DFT results

| Compound | Space group | System | Theory | Result | lab value |
|---|---|---|---|---|---|
| ordered AlP0.75As0.25 | #115 | - | DFT (PBEsol) | theoretical minimum direct energy gap 1.359 eV | - |
| Mg1 O1 | #225 | -1% [001] uniaxial strain | GW (G₀W₀@HSE06) | theoretical minimum direct energy gap 8.241 eV | unstrained Mg1 O1 (Fm-3m): band gap = 7.77 eV |
| Ag2GeTe2Se | Cmc21 | - | r2SCAN meta-GGA | theoretical minimum direct energy gap 0.322 eV | - |
| cuprite (Cu2O) | - | (111) plane strained biaxially by +1.5% | LDA (VWN) | theoretical minimum direct energy gap 0.514 eV | unstrained Cu2O (cuprite, Pn-3m): band gap = 2.1 eV |
| Ge1 Hf1 O4 | #31 | - | HSE06 hybrid DFT | theoretical minimum direct energy gap 3.970 eV | - |
| Cd3 Hg3 Se5 Te1 | #156 | (10-10) plane strained biaxially by -1.5% | HISS | theoretical minimum direct energy gap 0.284 eV; strain energy 3.789 meV/atom; mean biaxial stress (tension positive) -1.309 GPa | - |
| ordered In0.2Al0.8Sb | #119 | (001)-plane biaxial strain: -2.4%, cell clamped out of plane | DFT (PBEsol) | theoretical minimum direct energy gap 0.988 eV | - |
| F1 Mg1 O1 | #12 | - | DD-RSH-CAM | theoretical minimum direct energy gap 10.10 eV | - |
| Ba1 Na1 O6 W1 Y1 | #216 | - | WC | theoretical minimum direct energy gap 2.423 eV | - |
| half-Heusler HfCoBi | - | - | evGW0@r2SCAN | theoretical minimum direct energy gap 1.688 eV | - |
| RbKCa2As2 | P4mm | - | HSE06 hybrid DFT | theoretical minimum direct energy gap 2.216 eV | - |
| Ag1 S4 Sr2 Y1 | #10 | - | HSE06 hybrid DFT | theoretical minimum direct energy gap 2.464 eV; hole effective mass m_h* harmonically averaged over directions 0.579 mₑ | - |